First-principles data

The reaction O(surface) + F2(g) → 2 F(surface) + 1/2 O2(g) on F-terminated MgO(111) (initial bridging fluorine coverage 13.1 nm⁻²) with 2.2 O per nm² exchanged for 2 F each (A = 0.92 nm² per surface cell) was studied in r²SCAN+rVV10 (remark: not checked against measurements; a rebuilt layer, which a real surface needn't reach), where its avg. reaction energy, zero to current coverage equals -3.95 eV.
The reaction HF(g) → HF(surface, split or whole) on initially clean anatase TiO2(101) after adsorption of 7.8 HF/nm² (A = 1.16 nm² per surface cell) was studied in HSE06//r²SCAN+rVV10 (remark: not checked against measurements; a rebuilt layer, which a real surface needn't reach), where its avg. reaction energy, zero to current coverage equals -1.04 eV and its mean differential reaction energy over the coverage step from 5.2 per nm² to this coverage equals -0.79 eV.
The reaction OH(surface) + HCl(g) → Cl(surface) + H2O(g) on α-cristobalite SiO2(101) carrying 4.9 Q3 silanols per nm², with 1.2 OH per nm² exchanged for Cl (A = 1.63 nm² per surface cell) was studied in HSE06//r²SCAN+rVV10 (remark: not checked against measurements), where its avg. reaction energy, zero to current coverage equals 0.18 eV and its mean differential reaction energy over the coverage step from 0.6 per nm² to this coverage equals 0.19 eV.
The reaction H(surface) + HCl(g) → Cl(surface) + H2(g) on Si(100)-(2×1) passivated with one H per dimer atom, in which 5.1 H/nm² have been swapped for Cl (A = 1.18 nm² per surface cell) was studied in r²SCAN+rVV10 (remark: this method missed its lab check on metals), where its avg. reaction energy, zero to current coverage equals -0.82 eV and its mean differential reaction energy over the coverage step from 3.4 per nm² to this coverage equals -0.79 eV.
Within (RPA+rSE)@PBEsol//r²SCAN+rVV10, the reaction OH(surface) + HF(g) → F(surface) + H2O(g) on amorphous HfO2 with 6.7 OH per nm², after replacing 0.8 OH per nm² by F (1.20 nm² cell) (remark: not checked against measurements; one patch of a glass that a learned potential made; rSE may overbind here) is found to have an avg. reaction energy, zero to current coverage of -0.78 eV.
Within HSE06//r²SCAN+rVV10, the reaction OH(surface) + HCl(g) → Cl(surface) + H2O(g) on Cl-substituted 4H-SiC(0001):OH (initially one OH per top-layer Si, 3.1 OH nm⁻² replaced) (A = 0.98 nm² per surface cell) (remark: r2SCAN+rVV10 missed its lab check on metals; on the hexagonally stacked one of this polytype's two terraces; the starting surface has a lower form) is found to have an avg. reaction energy, zero to current coverage of 0.46 eV and a mean differential reaction energy over the coverage step from 1.0 per nm² to this coverage of 0.47 eV.
The reaction HCl(g) → HCl(surface, split or whole) on initially clean AlN(10-10) with 1.1 adsorbed HCl molecules per nm² (A = 0.93 nm² per surface cell) was studied in r²SCAN+rVV10 (remark: not checked against measurements), where its avg. reaction energy, zero to current coverage equals -3.50 eV.
Within r²SCAN+rVV10, the reaction 1/2 F2(g) → F(surface) on initially clean RuAl(110) after adsorption of 1.0 F atoms per nm² (A = 1.00 nm² per surface cell) (remark: this method missed its lab check; r2SCAN+rVV10's magnetism here may be an artefact) is found to have an avg. reaction energy, zero to current coverage of -3.77 eV.
The reaction O(surface) + H2S(g) → S(surface) + H2O(g) on initially bare bixbyite In2O3(111), after replacing 6.8 O per nm² by S (A = 1.78 nm² per surface cell) was studied in RPA@PBEsol//r²SCAN+rVV10 (remark: not checked against measurements), where its avg. reaction energy, zero to current coverage equals -0.82 eV.
Within rev-vdW-DF2//r²SCAN+rVV10, the reaction OH(surface) + HF(g) → F(surface) + H2O(g) on hydroxylated rutile SnO2(110), with 4.7 terminal OH and 4.7 bridging OH per nm², after replacing 4.7 OH per nm² by F (A = 1.29 nm² per surface cell) (remark: not checked against measurements; sensitive to the slab's thickness) is found to have an avg. reaction energy, zero to current coverage of -0.19 eV and a mean differential reaction energy over the coverage step from 2.3 per nm² to this coverage of -0.18 eV.
The reaction Cl(surface) + 1/2 F2(g) → F(surface) + 1/2 Cl2(g) on Si0.5Ge0.5(100)(2×1) with one Cl per dimer atom, after Cl-to-F exchange of 3.3 Cl/nm² (A = 1.23 nm² per surface cell) was studied in HSE06//r²SCAN+rVV10 (remark: r2SCAN+rVV10 missed its lab check on metals; one random arrangement of the alloy), where its avg. reaction energy, zero to current coverage equals -2.12 eV.
The reaction OH(surface) + HCl(g) → Cl(surface) + H2O(g) on hydroxylated m-ZrO2 (-111) surface, bridging OH density 4.5 nm⁻², following replacement of 3.0 OH nm⁻² by Cl (A = 1.33 nm² per surface cell) was studied in r²SCAN+rVV10 (remark: not checked against measurements), where its avg. reaction energy, zero to current coverage equals -0.49 eV and its mean differential reaction energy over the coverage step from 1.5 per nm² to this coverage equals -0.35 eV.